First-principles data

Task: estimate the HISS result for MgCaTe2 (P4/mmm).
Answer: frequency of the lowest Γ-point optical mode (negative values denote imaginary frequencies) 46.83 cm-1

Q: What does PBEsol give for Sr2LiPO (P4/mmm)?
A: The frequency of the lowest Γ-point optical mode (negative values denote imaginary frequencies) is 67.24 cm-1.

Task: estimate the r2SCAN result for Hg7Se2Te5 (R3m).
Answer: frequency of the lowest Γ-point optical mode (negative values denote imaginary frequencies) 12.86 cm-1

Q: What does PET-MAD-S 1.6+D3(BJ) (machine-learned potential) give for AlInSSe (Pm)?
A: The frequency of the lowest Γ-point optical mode (negative values denote imaginary frequencies) is 47.20 cm-1.

Task: estimate the PBEsol result for CaSr2BaTe4 (P2/m) (biaxially strained by +1% in the (100) plane).
Answer: frequency of the lowest Γ-point optical mode (negative values denote imaginary frequencies) 44.93 cm-1, ⟨ε∞⟩ 6.388 and mean long-wavelength refractive index 2.527

Q: What does rev-vdW-DF2 give for alpha-AuTi (ε_[001] = +0.8%, uniaxial)?
A: The frequency of the lowest Γ-point optical mode (negative values denote imaginary frequencies) is 103.3 cm-1.

Task: estimate the PBEsol result for ZrSnNa2S4 (P2/m).
Answer: frequency of the lowest Γ-point optical mode (negative values denote imaginary frequencies) 69.99 cm-1

Task: estimate the PET-MAD-S 1.6 (machine-learned potential) result for ZnCdBe2Se4 (R3m).
Answer: frequency of the lowest Γ-point optical mode (negative values denote imaginary frequencies) 39.90 cm-1

Q: What does PET-MAD-S 1.6 (machine-learned potential) give for chalcopyrite InAgTe2 (pressurized to 1 GPa)?
A: The frequency of the lowest Γ-point optical mode (negative values denote imaginary frequencies) is 20.65 cm-1.

Task: estimate the r2SCAN result for Ta4CP (C2/m).
Answer: frequency of the lowest Γ-point optical mode (negative values denote imaginary frequencies) 89.45 cm-1

Task: estimate the r2SCAN result for TaN (P-62m) (at 6 GPa).
Answer: frequency of the lowest Γ-point optical mode (negative values denote imaginary frequencies) 151.8 cm-1

Q: What does BEEF-vdW give for La2OCl (R-3m)?
A: The frequency of the lowest Γ-point optical mode (negative values denote imaginary frequencies) is 104.0 cm-1.